Calculated properties

According to RPBE ΔSCF on r2SCAN+rVV10 geometries, a surface W atom (bonded to 10 W, and to Sn of the adsorbate; level with the adsorbate-free surface's top heavy atom; one of 2 alike) beside reacted SnCl4 (split into Sn (on W) and 4 × Cl (on W)) on bare W(110) (coverage 0.88 per nm²) (remark: its lab check passed, but had no case like this; other products may be lower) has a core-level W 4f7/2 binding energy (from the Fermi level, calibrated to one measured line) of 31.04 eV and a core-level W 4f7/2 binding-energy shift (relative to the substrate's own line) of -0.35 eV.